| Crystal | Case | Method | Remark | Result |
|---|---|---|---|---|
| Sb_Si in TiSi(210) (Si/Ti-terminated, site depth 0.7 Å) | axes b < c < a | BEEF-vdW on rescaled rev-vdW-DF2 geometries | the same calculation in rev-vdW-DF2 missed its lab check on pure metals | substitutional incorporation energy (Sb source: gaseous SbH3 minus 3/2 H2, Si sink: crystalline Si) -0.65 eV; solute segregation energy (zero at the corresponding site 5.0 Å deep, negative where this site is more stable) -1.32 eV |
| substitutional iridium impurity on a host site 2.2 Å below the stepped (211) face of rhodium | - | rev-vdW-DF2 | this method missed its lab check on pure metals | E_f(Ir_Rh) with respect to solid Ir and Rh -0.07 eV; solute segregation energy (zero at the corresponding site 4.5 Å deep, negative where this site is more stable) 0.01 eV |
| Pd in place of one Ni atom 4.0 Å below the ferromagnetic Ni(111) surface | - | RPBE on rescaled rev-vdW-DF2 geometries | the same calculation in rev-vdW-DF2 missed its lab check on pure metals | E_f(Pd_Ni) vs. solid Pd and FM bulk Ni 0.22 eV |
| Nb_Al in RuAl(110) (Al/Ru-terminated, site depth 4.2 Å) | - | BEEF-vdW on rescaled rev-vdW-DF2 geometries | the same calculation in rev-vdW-DF2 missed its lab check on pure metals | E_f(Nb_Al) with respect to solid Nb and Al -0.11 eV |
| Na on Mo's site in amorphous Mo2C | mean over sites | PBEsol on r2SCAN geometries | not checked against measurements; a learned potential made the glass | energy of substitution with Na and Mo chemical potentials taken from the bulk elements 2.67 eV |
| Sn_Si in tetragonal MoSi2(110) (Mo/Si termination, site depth 2.3 Å) | - | r2SCAN+rVV10 on rescaled rev-vdW-DF2 geometries | the same calculation in rev-vdW-DF2 missed its lab check on pure metals | impurity formation energy E_form for Sn in place of Si, relative to the elemental solids α-Sn and Si 2.20 eV; solute segregation energy (zero at the corresponding site 4.5 Å deep, negative where this site is more stable) 0.11 eV |
| Zr-site Pt in amorphous Cu50Zr50 | mean value over the sites sampled | PBEsol on r2SCAN geometries | not checked against measurements; a learned potential made the glass; only 1 site gave a value | energy of substitution with Pt and Zr chemical potentials taken from the bulk elements -1.12 eV |
| one silver atom incorporated substitutionally on the titanium sublattice 4.2 Å beneath the C49-TiSi2(021) surface terminated by silicon | setting with a < c < b | rev-vdW-DF2 | this method missed its lab check on pure metals; the real surface would probably be partly covered by its own adatoms | E_f(Ag_Ti) with respect to solid Ag and Ti 4.30 eV; solute segregation energy (zero at the corresponding site 4.5 Å deep, negative where this site is more stable) 0.18 eV |
| W-site Be in amorphous W39Si23N38 | mean value over the sites sampled | RPBE on r2SCAN geometries | not checked against measurements; a learned potential made the glass; the glass settled further at some sites | energy of substitution with Be and W chemical potentials taken from the bulk elements 0.01 eV |
| Ta-site Ti in amorphous Ir45Ta55 | mean value over the sites sampled | RPBE on r2SCAN geometries | not checked against measurements; a learned potential made the glass; only 2 sites gave a value | energy of substitution with Ti and Ta chemical potentials taken from the bulk elements -0.41 eV |
| Ru-site P in amorphous Ru50Ta50 | mean value over the sites sampled | RPBE on r2SCAN geometries | not checked against measurements; a learned potential made the glass; only 2 sites gave a value | energy of substitution with P and Ru chemical potentials taken from the bulk elements -0.94 eV |
| Zr substituting for one Mo atom at a depth of 0.7 Å in Mo(111) | - | BEEF-vdW on rescaled rev-vdW-DF2 geometries | the same calculation in rev-vdW-DF2 missed its lab check on pure metals | E_f(Zr_Mo) with respect to solid Zr and Mo -0.26 eV; solute segregation energy (zero at the corresponding site 5.2 Å deep, negative where this site is more stable) -0.34 eV |
| Pd substituting for one Ir atom at a depth of 0.6 Å in Si-terminated IrSi(011) | axes chosen so that b < a < c | RPBE on rescaled rev-vdW-DF2 geometries | the same calculation in rev-vdW-DF2 missed its lab check on pure metals | E_f(Pd_Ir) with respect to solid Pd and Ir -0.20 eV; solute segregation energy (zero at the corresponding site 3.5 Å deep, negative where this site is more stable) -0.12 eV |
| amorphous Ir45Ta55 with one Ir atom replaced by V | mean value over the sites sampled | RPBE on r2SCAN geometries | not checked against measurements; a learned potential made the glass; only 2 sites gave a value | energy of substitution with V and Ir chemical potentials taken from the bulk elements 0.73 eV |
| W-site Pt in amorphous W2C | mean value over the sites sampled | RPBE on r2SCAN geometries | not checked against measurements; a learned potential made the glass | energy of substitution with Pt and W chemical potentials taken from the bulk elements 0.35 eV |
| Sn in place of one Zr atom 4.3 Å below the Si-terminated ZrSi2(021) surface | axes c < a < b | r2SCAN+rVV10 on rescaled rev-vdW-DF2 geometries | the same calculation in rev-vdW-DF2 missed its lab check on pure metals | impurity formation energy E_form for Sn in place of Zr, relative to the elemental solids α-Sn and Zr 5.62 eV |
| (112) slab of tetragonal WSi2 with one Pd atom substituted at the W site 5.1 Å below its Si-terminated surface | - | rev-vdW-DF2 | this method missed its lab check on pure metals | E_f(Pd_W) with respect to solid Pd and W 1.19 eV |
| stepped Ru(10-15) slab with one H-for-Ru substitution in its topmost atomic plane | H at the side of the vacancy, vacancy formation included | rev-vdW-DF2 | this method missed its lab check on pure metals | energy to substitute H for Ru, with H from ½ H2(g) and Ru returned to Ru(s) 0.05 eV; solute segregation energy (zero at the corresponding site 3.9 Å deep, negative where this site is more stable) -2.51 eV |
| Br in place of one Si atom 1.9 Å below the Co/Si-terminated CoSi2(110) surface | - | BEEF-vdW on rescaled rev-vdW-DF2 geometries | the same calculation in rev-vdW-DF2 missed its lab check on pure metals; metastable, as the impurity lies over 1 eV lower away from the site | substitution energy ΔE_sub (Br source: HBr gas minus 0.5 H2, Si sink: solid Si) 3.60 eV; solute segregation energy (zero at the corresponding site 3.8 Å deep, negative where this site is more stable) 0.14 eV |
| one Pd atom replacing one Si atom 3.0 Å under the Si-terminated (111) face of NiSi2 | - | BEEF-vdW on rescaled rev-vdW-DF2 geometries | the same calculation in rev-vdW-DF2 missed its lab check on pure metals | E_f(Pd_Si) with respect to solid Pd and Si -0.34 eV; solute segregation energy (zero at the corresponding site 4.6 Å deep, negative where this site is more stable) 0.16 eV |
| Ru-site K in amorphous Ru80P20 | mean value over the sites sampled | PBEsol on r2SCAN geometries | not checked against measurements; a learned potential made the glass | energy of substitution with K and Ru chemical potentials taken from the bulk elements 4.23 eV |
| Br at one Ti site 2.2 Å deep in the TiN(100) slab | - | BEEF-vdW on rescaled rev-vdW-DF2 geometries | the same calculation in rev-vdW-DF2 missed its lab check on pure metals; metastable, as a structure with a displaced host atom lies over 1 eV lower | substitution energy ΔE_sub (Br source: HBr gas minus 0.5 H2, Ti sink: solid Ti) 10.54 eV; solute segregation energy (zero at the corresponding site 4.2 Å deep, negative where this site is more stable) 0.81 eV |
| Sc_Al in RhAl(110) (Al/Rh-terminated, site depth 2.2 Å) | - | BEEF-vdW on rescaled rev-vdW-DF2 geometries | the same calculation in rev-vdW-DF2 missed its lab check on pure metals | E_f(Sc_Al) with respect to solid Sc and Al 0.11 eV; solute segregation energy (zero at the corresponding site 4.3 Å deep, negative where this site is more stable) -0.01 eV |